| compound | symmetry | method | average DOS within approximately ±0.4 eV of the Fermi level [states/eV per atom] |
|---|---|---|---|
| NbRh₃ | Pm3̄m, No. 221 | r²SCAN | 0.580 |
| TaNi2 | I4/mmm | SOGGA | 0.489 |